DFT results

| crystal | symmetry | system | functional | remark | result |
|---|---|---|---|---|---|
| MnZnTe2 | Cm | -0.75% (010) biaxial strain | PBE | - | first-shell Zn bond distance (max.) 2.678 Å; strain perpendicular to the (010) plane 0.657 % |
| CdZnP2S6 | C2 | +1% (001) biaxial strain | PBE+D3(BJ) | - | first-shell Zn bond distance (max.) 2.579 Å; strain perpendicular to the (001) plane -0.395 % |
| CdZnGa4O8 | C2/m | -0.5% (001) biaxial strain | PBE | - | first-shell Zn bond distance (max.) 2.188 Å; strain perpendicular to the (001) plane 0.395 % |
| Ba2ZnBi2 | Ibam | +1.5% (010) biaxial strain | PBE | - | first-shell Zn bond distance (max.) 2.909 Å; strain perpendicular to the (010) plane -0.628 % |
| Cd2ZnS3 | Imm2 | under 6 GPa | PBE | - | first-shell Zn bond distance (max.) 2.322 Å; volumetric change -8.145 % |
| delta-zinc chloride | - | -1.6% [010] uniaxial strain | PBEsol | - | first-shell Zn bond distance (max.) 2.271 Å; average strain perpendicular to the loading direction 0.326 % |
| Mg6CdZnO8 | C2/m | +0.75% [100] uniaxial strain | PBE | - | first-shell Zn bond distance (max.) 2.281 Å; average strain perpendicular to the loading direction -0.155 % |
| Zn3S2Se | Imm2 | -2% (010) biaxial strain | PBEsol | - | first-shell Zn bond distance (max.) 2.427 Å; strain perpendicular to the (010) plane 1.633 % |
| ZnSnO3 | C2/m | -0.8% biaxial strain in the (100) plane | PBE | - | first-shell Zn bond distance (max.) 2.053 Å; strain perpendicular to the (100) plane 0.908 % |
| Mg6CdZnSe8 | Cmmm | -0.5% (100) biaxial strain | LDA | - | first-shell Zn bond distance (max.) 2.676 Å; strain perpendicular to the (100) plane 0.330 % |
| Mo2Re2ZnAl | Cm | +2.4% biaxial strain in the (100) plane | PBEsol | - | first-shell Zn bond distance (max.) 3.250 Å; strain perpendicular to the (100) plane -2.694 % |
| orthorhombic zinc monoantimonide | - | +2% [100] uniaxial strain | r2SCAN | - | first-shell Zn bond distance (max.) 2.909 Å; average strain perpendicular to the loading direction -0.490 % |
| Cd3ZnSe4 | Pm | under 8 GPa | PBEsol | - | first-shell Zn bond distance (max.) 2.387 Å; volumetric change -10.72 % |
| MgNiZn | Imma | -1.5% [100] uniaxial strain | PBEsol | - | first-shell Zn bond distance (max.) 2.444 Å; average strain perpendicular to the loading direction 0.391 % |
| NiZnSn8 | C222 | - | PBE | - | first-shell Zn bond distance (max.) 2.929 Å |
| SrPtZn | Ima2 | -1.6% (001) biaxial strain | PBE | doubtful | first-shell Zn bond distance (max.) 2.737 Å |
| MgZn5O6 | Cm | +2.4% (001) biaxial strain | PBE | - | first-shell Zn bond distance (max.) 2.030 Å; strain perpendicular to the (001) plane -2.364 % |
| Cd2ZnS2Se | Imm2 | -1.2% [010] uniaxial strain | PBEsol | - | first-shell Zn bond distance (max.) 2.455 Å; average strain perpendicular to the loading direction 0.406 % |
| Rb2Zn3GeAs4 | C222 | +1% (001) biaxial strain | PBEsol | - | first-shell Zn bond distance (max.) 2.907 Å; strain perpendicular to the (001) plane -0.817 % |
| MgZnO2 | Pmmn | +2% (010) biaxial strain | PBEsol | - | first-shell Zn bond distance (max.) 2.194 Å; strain perpendicular to the (010) plane -1.702 % |
| Ca2ZnGe3H2 | Pm | +0.8% biaxial strain in the (100) plane | PBE | - | first-shell Zn bond distance (max.) 1.750 Å; strain perpendicular to the (100) plane -0.545 % |
| Mg2Zn2S2SeTe | P1 | -1% (001) biaxial strain | PBE | - | first-shell Zn bond distance (max.) 2.632 Å; strain perpendicular to the (001) plane 0.948 % |
| Mg2Zn3O5 | Imm2 | +0.5% (010) biaxial strain | PBEsol | - | first-shell Zn bond distance (max.) 1.988 Å; strain perpendicular to the (010) plane -0.454 % |
| NiZnGa4 | C2/m | -1.5% biaxial strain in the (001) plane | PBEsol | - | first-shell Zn bond distance (max.) 2.675 Å; strain perpendicular to the (001) plane 1.471 % |